First-principles data

When Ba2MgTeO6 (R-3m) is calculated with hybrid DFT (HSE06), the calculated band gap is 4.89 eV.

We ran DFT (r2SCAN) on Sr3MnGe2O9 (P-3m1) and found that its calculated band gap is 1.17 eV.

We ran DFT (r2SCAN) on pyrite-type PdAs2 and found that its calculated band gap is 0.00 eV.

We ran hybrid DFT (HSE06) on ordered Mg0.125Cd0.875Te (F-43m) and found that its calculated band gap is 1.76 eV.

When AgAl5S8 (R-3m) is calculated with hybrid DFT (HSE06), the calculated band gap is 2.13 eV.

We ran r2SCAN+rVV10 on RuOsTe4 (P21212) and found that its calculated band gap is 0.74 eV.

We ran an optimally tuned hybrid with spin-orbit coupling on TiGe2O6 (P42/mnm) and found that its calculated band gap is 3.80 eV.

We ran DD-RSH-CAM with spin-orbit coupling on NbXeF7 (P21/c) and found that its calculated band gap is 8.10 eV.

We ran hybrid DFT (HSE06) on Mg2SnGeP4 (I-4) and found that its calculated band gap is 2.27 eV.

We ran hybrid DFT (HSE06) on MgIn2Se2S2 (Imma) and found that its calculated band gap is 1.31 eV.

When Mg4Ni3O8 (Cmmm) is calculated with hybrid DFT (HSE06), the calculated band gap is 2.01 eV.

When Cs18Ti4O17 (P-1) is calculated with hybrid DFT (HSE06), the calculated band gap is 2.24 eV.

We ran DFT (r2SCAN) on U2CN2 (P-3m1) and found that its calculated band gap is 0.00 eV.

When Ru2In3 (I4/mmm) is calculated with r2SCAN+rVV10, the calculated band gap is 0.00 eV.

We ran DFT (r2SCAN) on Zr5C4N (I4/m) and found that its calculated band gap is 0.00 eV.

When Zr3TaC4 (Cmmm) is calculated with DFT (r2SCAN), the calculated band gap is 0.00 eV.